First-principles data

At the SOGGA level, the (100) surface of EuCrO4 (space group I41/amd) (7.3 Å film) shows a net magnetic moment μ of 1.17 μ_B/atom.
According to MS-B86bl, the (0001) surface of Mn2Ga2Si (space group P-3m1) (14.9 Å film) has a net magnetic moment μ of 0.97 μ_B/atom.
According to PBEsol, Co3GaSc2 (space group P6_3/mmc, #194) (remark: doubtful: it relaxed to a cell whose proportions differ from the given one's by over 8%) has a net magnetic moment μ of 0.05 μ_B/atom.
According to BLYP, the (100) surface of Co3Ag2Cu2 (space group I4mm) (4.0 Å film) has a net magnetic moment μ of 0.75 μ_B/atom.
According to HISS, the (100) face of I5K2Mn (space group I4mm, #107) (d_slab = 12.5 Å) has a net magnetic moment μ of 0.50 μ_B/atom.
According to PBEsol, the (101) surface of Hf4CoAg (space group P4/mmm) (9.1 Å film) has a net magnetic moment μ of 0.01 μ_B/atom.
At the r²SCAN+rVV10 level, the (11-20) surface of TlCoBiCl6 (space group P312) (6.7 Å film) shows a net magnetic moment μ of 0.33 μ_B/atom.
According to HSE06, O4TiV (space group P2_1/m, #11) has a net magnetic moment μ of 0.17 μ_B/atom.
At the HSE06 level, the (101) face of Al5Co4Rh (space group P4/mmm, #123) (d_slab = 11.2 Å) shows a net magnetic moment μ of 0.39 μ_B/atom.
At the r2SCAN level, a (110) surface slab of EuIn4 (thickness of about 9 Å, with substitution of the outermost In by Sn) shows a net magnetic moment μ of 1.40 μ_B/atom.
According to r2SCAN, a (001) surface slab of MnNi2 (film thickness ~11 Å, {100}-oriented with respect to the parent cubic axes) has a net magnetic moment μ of 1.71 μ_B/atom.
At the HSE06 level, the (110) face of full-Heusler Co2CrGe (d_slab = 4.0 Å) shows a net magnetic moment μ of 1.54 μ_B/atom.
At the PBEsol level, the (001) face of LiO6Si2V (space group C2/c, #15) (d_slab = 7.4 Å) shows a net magnetic moment μ of 0.20 μ_B/atom.
At the TASK level, the (11-20) surface of SrRuNiO6 (space group P312) (10.0 Å film) shows a net magnetic moment μ of 0.22 μ_B/atom.
According to PBEsol+SOC, the (100) face of MoNiP2Sr (space group I-4m2, #119) (d_slab = 3.9 Å) has a net magnetic moment μ of 0.36 μ_B/atom.
According to HSE06, the (110) face of Ge4VW (space group P4/mmm, #123) (d_slab = 6.9 Å) has a net magnetic moment μ of 0.45 μ_B/atom.
According to PBEsol, a (110) surface slab of Cs2F6TlV (thickness of about 13 Å, with substitution of the outermost F by H) has a net magnetic moment μ of 0.20 μ_B/atom.
At the PBEsol level, Co8Mo (space group I4/mmm, #139) shows a net magnetic moment μ of 0.99 μ_B/atom.
According to HSE12s, the (11-20) surface of Co2AgCu (space group R3m) (7.8 Å film) (remark: doubtful: the run may have ended in a false, metastable or unconverged electronic or spin state) has a net magnetic moment μ of 1.07 μ_B/atom.
According to HSE06, the (110) face of Au2MgMn (space group P4/mmm, #123) (d_slab = 6.8 Å) has a net magnetic moment μ of 1.17 μ_B/atom.
According to HSE06, the (010) surface of CoPt5 (space group Cmmm) (11.6 Å film) has a net magnetic moment μ of 0.58 μ_B/atom.
According to r²SCAN+D3(BJ), MgMoF6 (space group C2/m) has a net magnetic moment μ of 0.25 μ_B/atom.
According to HSE06, Co7Nb2 (space group C2/m, #12) has a net magnetic moment μ of 1.22 μ_B/atom.
According to vdW-DF-C09, the (100) face of Br5Cs2Ni (space group I4mm, #107) (d_slab = 7.5 Å) has a net magnetic moment μ of 0.12 μ_B/atom.
At the r²SCAN+rVV10 level, the (100) surface of MnCr2TaO8 (space group Cmmm) (9.5 Å film) (remark: not the ground state) shows a net magnetic moment μ of 0.67 μ_B/atom.
At the r2SCAN level, ZrTaCo3Ni (space group R3m) shows a net magnetic moment μ of 0.58 μ_B/atom.
According to PBEsol, the (100) surface of VFePtPd (space group I-4m2) (7.5 Å film) (remark: doubtful) has a net magnetic moment μ of 0.29 μ_B/atom.
At the AM05 level, IrLa3O7 (space group Cmcm, #63) shows a net magnetic moment μ of 0.18 μ_B/atom.
According to HSE06, BaFeCuGa5 (space group C2/m) has a net magnetic moment μ of 0.33 μ_B/atom.
According to HSE12, the (100) face of HfMoO4 (space group Cmmm, #65) (d_slab = 10.0 Å) has a net magnetic moment μ of 0.33 μ_B/atom.
At the PBEsol+U level, the (010) surface of Cr2O3 (space group Immm) (5.8 Å film) (remark: not the ground state) shows a net magnetic moment μ of 1.20 μ_B/atom.
According to LDA, CoRhSnTi (space group F-43m, #216) (remark: not the ground state) has a net magnetic moment μ of 0.30 μ_B/atom.